Computed values

Formula; Space group; Method; Result
C28H26N4O10S2; P-1; r²SCAN+rVV10; distance to the next valence band 0.08 eV
rhodium tin boride (Rh₆Sn₅B₂); P6̄2m; r²SCAN; "electrons per atom (filled shells, Rh 4d) 8.3; band centre from the Fermi level (filled shells, Rh 4d) -3.16 eV; electrons per atom (filled shells, Sn 5s) 1.4; band centre from the Fermi level (filled shells, Sn 5s) -7.83 eV; electrons per atom (filled shells, Sn 5p) 2.4; band centre from the Fermi level (filled shells, Sn 5p) -3.91 eV"
intermetallic Y₂CuAl; Fm3̄m; r²SCAN; "colour CIELAB (L*) 74; colour CIELAB (a*) 3; colour CIELAB (b*) 1; colour CIELAB (C*) 3"
radium lanthanum manganese oxide (RaLa₂Mn₂O₇); I4/mmm; r²SCAN+U; "unscreened plasma energy of free electrons 2.21 eV; least unscreened plasma energy over polarisations 0.29 eV; sunlight absorbed by an opaque piece 76 %; daylight through a 10 nm film 85 %; width of hyperbolic range 0.60 eV; mean interband ε2 from 800 to 2500 nm 5.1"
nickel ruthenium phosphide (NiRu₄P₃); P6₃mc; r²SCAN; "unscreened plasma energy of free electrons 4.37 eV; least unscreened plasma energy over polarisations 3.24 eV; lowest plasmon 22.83 eV; sunlight absorbed by an opaque piece 44 %; daylight through a 10 nm film 26 %; width of hyperbolic range 0.00 eV"
sodium strontium chromium fluoride (NaSrCrF₆); P2₁/c; r²SCAN+U shifted to the HSE06 gap; "refractive index at long wavelengths 1.46; electronic permittivity 2.14; refractive index at 589 nm 1.47; birefringence at long wavelengths 0.012; birefringence at 589 nm 0.013; Abbe number 80"
strontium tin phosphide (Sr₁₄Sn₃P₁₂); R3; r²SCAN+rVV10 shifted to the HSE06 gap; "refractive index at 589 nm (across c) 3.46; refractive index at 589 nm (along c) 3.53"
La2RhAuCd4; Amm2; r²SCAN; "field gradient Vzz (Rh) 16.5 ×10²¹ V/m²; field gradient's asymmetry (Rh) 0.46"